With r2SCAN+U, we obtain for Sr3Fe2Ge3O12 in Ia-3d, no. 230 a ΔH_f of -2.39 eV atom⁻¹.

With r2SCAN+U, we obtain for Na2Cu2Si4O11 in P-1 an average copper spin moment with its induced spin polarisation included of 1 μB.

With r2SCAN+U+rVV10, we obtain for KMn5Br12 in C2/m, no. 12 a plasma energy of 0.34 eV, a v_F,rms of 0.68 ×10⁵ m/s, a bulk resistivity × electron mean free path of 385 ×10⁻¹⁶ Ω m², a minimum plasma energy ħω_p of 0.12 eV, a highest plasma frequency ω_p in any direction of 0.41 eV and a resistivity × MFP along the best axis of 269 ×10⁻¹⁶ Ω m².

Calculations on C15H12O4 in P21, no. 4 with r2SCAN+rVV10 yield an energy above the convex hull of 253 meV atom⁻¹, an E_coh of 5.20 eV atom⁻¹ and a crystallographic density D_x of 1.50 g/cc.

With r²SCAN, we obtain for Ca2Cu5Zn4 in Fmmm, no. 69 a C_abs/V of a small sphere in water (400–700 nm) of 26 μm²/μm³ and a C_abs/V of a small sphere in water (700–1350 nm) of 3.8 μm²/μm³.

Calculations on SrCu5Ge2 in Immm with r²SCAN yield an electric field gradient (EFG) V_zz at strontium nuclei of -2.86 ×10²¹ V/m², a quadrupole asymmetry parameter for strontium of 0.56, a magnitude of the Sr quadrupole coupling constant of 21.1 MHz, a highest NQR transition frequency for Sr of 3.42 MHz, an electric field gradient (EFG) V_zz at germanium nuclei of -5.34 ×10²¹ V/m² and a quadrupole asymmetry parameter for germanium of 0.27.

With r2SCAN+U+rVV10, we obtain for MnSnF4 in C2 an avg. Bader vol. (Mn) of 10.3 Å³, an avg. Bader vol. (Sn) of 22.3 Å³ and an avg. Bader vol. (F) of 14.4 Å³.

Calculations on beta-Rh2As with r²SCAN yield a shear modulus of 44.0 GPa, a modulus of elasticity in tension of 123 GPa, a Poisson ratio of 0.40, a crystallographic density D_x of 10.8 g/cc, a bulk modulus (K) of 202 GPa and a universal anisotropy index A^U of 1.6.

Calculations on C6H6N4 in P21/c, no. 14 with r2SCAN+rVV10 yield a splitting of the top two valence bands of 0.01 eV.

Calculations on FePd4CuGa2 in P4/mmm with r²SCAN yield a density of states at the Fermi level of 0.41 per eV per atom.

With r²SCAN, we obtain for ThCo2SiC in Cmcm, no. 63 an electric field gradient (EFG) V_zz at thorium nuclei of -22.4 ×10²¹ V/m², a quadrupole asymmetry parameter for thorium of 0.13, a magnitude of the Th quadrupole coupling constant of 1682 MHz, a highest NQR transition frequency for Th of 503 MHz, an electric field gradient (EFG) V_zz at cobalt nuclei of 2.83 ×10²¹ V/m² and a quadrupole asymmetry parameter for cobalt of 0.17.

With r²SCAN, we obtain for YFe2B2 in P-1, no. 2 a ΔH_f of -0.33 eV atom⁻¹.

Calculations on K4Au6S5 in P-62c, no. 190 with r2SCAN+rVV10 yield an electron eff. mass (ab plane) of 0.46 m0 and an electron effective mass along the c axis of 0.20 m0.

Calculations on TlGeIO6 in P312, no. 149 with HSE06 yield a calculated smallest direct gap of 3.23 eV, a calculated E_g (with SOC) of 2.98 eV and a calculated direct gap E_g,dir with spin-orbit coupling included of 3.22 eV.

Calculations on Ga2SbS4 in P4/nnc, no. 126 with r²SCAN yield a mean atoms-in-molecules (AIM) charge on Ga of 1.31 e, a mean atoms-in-molecules (AIM) charge on Sb of 0.93 e and a mean atoms-in-molecules (AIM) charge on S of -0.89 e.

With r²SCAN, we obtain for Sr3BiRhO6 in R-3c, no. 167 a shear modulus of 56.8 GPa, a modulus of elasticity in tension of 146 GPa, a Poisson ratio of 0.29, a crystallographic density D_x of 6.92 g/cc, a bulk modulus (K) of 112 GPa and a universal anisotropy index A^U of 0.28.

Calculations on TlNiPdF5 in Imma, no. 74 with r2SCAN+U yield a total magnetic moment per atom of 0.00 Bohr magnetons per atom.

With r²SCAN, we obtain for Y6Ru5Cu in Cmmm, no. 65 a ΔH_f of -0.31 eV atom⁻¹.

With r2SCAN shifted to the HSE06 gap, we obtain for BaYCuS3 in P21/m, no. 11 a long-wavelength index of refraction of 2.36, an ε_∞ of 5.57, a real part of the complex refractive index at 589 nm of 2.51, a long-wavelength birefringence of 0.091, a birefringence at 589 nm of 0.140 and an absorption threshold for vertical transitions at α = 1 μm⁻¹ of 2.52 eV.

With r2SCAN+rVV10, we obtain for K3LaSc2Te6 in C2/m, no. 12 an occupation n_5s per Te atom of 1.8, an occupied Te 5s band centre relative to the VBM of -10.16 eV, an occupation n_5p per Te atom of 4.9 and an occupied Te 5p band centre relative to the VBM of -1.75 eV.

With r2SCAN+U, we obtain for Sr2NiRuO6 in Fm-3m a bare intraband plasma frequency ħω_p of 1.77 eV, a lowest volume plasmon energy E_p of 0.71 eV, a photon-energy span of the clear window above the plasmon of 0.66 eV, an opaque-surface solar absorptance α_sol of 73 %, a daylight transmittance of a 10 nm film of 43 % and a mean interband ε″ (800–2500 nm) of 0.83.

With r2SCAN+rVV10, we obtain for CsH2TeCl8 in P-1, no. 2 a plasma energy of 0.74 eV, a v_F,rms of 0.80 ×10⁵ m/s, a bulk resistivity × electron mean free path of 75.7 ×10⁻¹⁶ Ω m², a minimum plasma energy ħω_p of 0.28 eV, a highest plasma frequency ω_p in any direction of 0.95 eV and a resistivity × MFP along the best axis of 48.0 ×10⁻¹⁶ Ω m².

With r²SCAN, we obtain for La3Mn2Ga9 in Immm, no. 71 a mean atoms-in-molecules (AIM) charge on La of 1.34 e, a mean atoms-in-molecules (AIM) charge on Mn of 0.30 e and a mean atoms-in-molecules (AIM) charge on Ga of -0.52 e.

Calculations on C2H3F2NO in P21/c, no. 14 with r2SCAN+rVV10 shifted to the HSE06 gap yield an absorption threshold for vertical transitions at α = 1 μm⁻¹ of 6.29 eV, a calculated energy difference ΔE (absorption onset minus band gap) of 0.14 eV, an absorption threshold for vertical transitions at α = 10 μm⁻¹ of 6.69 eV, an α_direct at λ = 589 nm of 0.00 per μm and an ideal solar cell efficiency for a 0.5 μm thick absorber with direct absorption only of 0.0 %.

Calculations on Ca3RhSi3 in Cmcm, no. 63 with r²SCAN yield an interband imaginary permittivity ε″ at 3 eV of 8.8 and an interband imaginary permittivity ε″ at 5 eV of 7.4.

Calculations on calcite-type FeBO3 in R-3c, no. 167 with r2SCAN+U yield an electric field gradient (EFG) V_zz at oxygen nuclei of -7.42 ×10²¹ V/m², a quadrupole asymmetry parameter for oxygen of 0.30, a magnitude of the O quadrupole coupling constant of 4.59 MHz and a highest NQR transition frequency for O of 1.35 MHz.

Calculations on La4C2Cl5 in Immm with r2SCAN+rVV10 yield a plasma energy of 1.84 eV, a v_F,rms of 4.00 ×10⁵ m/s, a bulk resistivity × electron mean free path of 64.5 ×10⁻¹⁶ Ω m², a minimum plasma energy ħω_p of 0.17 eV, a highest plasma frequency ω_p in any direction of 3.03 eV and a resistivity × MFP along the best axis of 24.1 ×10⁻¹⁶ Ω m².

With r²SCAN, we obtain for MgNi4Ag in F-43m a L* of 81, a colour parameter a* of 3, a colour coordinate b* of 5 and a C*_ab of 5.

With r2SCAN+rVV10, we obtain for ZrI5 in P-1, no. 2 a mean atoms-in-molecules (AIM) charge on Zr of 1.99 e and a mean atoms-in-molecules (AIM) charge on I of -0.40 e.

Calculations on ordered In0.75Al0.25Sb in I-42m, no. 121 with r2SCAN+rVV10 yield an energy above the convex hull of 1 meV atom⁻¹, an E_coh of 3.07 eV atom⁻¹, a crystallographic density D_x of 5.37 g/cc and a formation energy E_f calculated with spin–orbit coupling (SOC) of -0.211 eV atom⁻¹.

Calculations on LaY2Pd2 in P4/mbm with r²SCAN (remark: elastically unstable) yield a stiffness coefficient c11 of 56.0 GPa, a stiffness coefficient c12 of 98.8 GPa, a stiffness coefficient c13 of 58.8 GPa, a stiffness coefficient c33 of 75.1 GPa, a stiffness coefficient c44 of 19.0 GPa and a stiffness coefficient c66 of 6.5 GPa.

Calculations on Nb2MnIn in P4/mmm, no. 123 with r²SCAN (remark: metallic, and in good metals electrons carry most of the heat) yield a bulk-to-shear modulus ratio of 2.23, a speed of longitudinal sound waves of 5.14 km/s, a shear-wave speed c_s of 2.72 km/s, an average elastic wave velocity v_m of 3.04 km/s, a Debye temperature of 345 K and a minimum lattice thermal conductivity of 0.86 W/m·K.